{"formula": "LiHfNO", "sg": "Pmmn, orthorhombic", "xc": "HSE06", "remark": "doubtful: it includes the strain energy of another functional's geometry", "formation energy from the elements [eV/atom]": -2.24}
{"formula": "Bi4S4Br2ICl", "sg": "Fmm2", "xc": "r2SCAN+D3(BJ)", "formation energy from the elements [eV/atom]": -0.71}
{"formula": "Sn4SiGe3", "sg": "R3m, rhombohedral", "xc": "LDA", "formation energy from the elements [eV/atom]": 0.11}
{"formula": "ZrTaRu2", "sg": "P4/mmm, tetragonal", "xc": "optB88-vdW", "formation energy from the elements [eV/atom]": -0.51}
{"formula": "CsCa2InCl6", "sg": "R3, rhombohedral", "xc": "LDA", "formation energy from the elements [eV/atom]": -2.21}
{"formula": "Zn2Ga", "sg": "P-3m1, trigonal", "xc": "MACE-MPA-0 (machine-learned potential)", "formation energy from the elements [eV/atom]": 0.03}
{"formula": "C15 TiCr2", "xc": "HSE06", "formation energy from the elements [eV/atom]": 0.62}
{"formula": "AuAsTe", "sg": "Cm", "xc": "r2SCAN+D3(BJ)", "formation energy from the elements [eV/atom]": 0.00}
{"formula": "Cu2GaAlSe2S2", "sg": "P1", "xc": "WC", "formation energy from the elements [eV/atom]": -0.62}
{"formula": "MgZrIrNi", "sg": "F-43m, cubic", "xc": "HSE06", "formation energy from the elements [eV/atom]": -0.62}
{"formula": "ZnHfS2O", "sg": "Cc", "xc": "PBEsol", "formation energy from the elements [eV/atom]": -1.63}
{"formula": "In4NP2As", "sg": "Pm", "xc": "HSE06", "formation energy from the elements [eV/atom]": -0.13}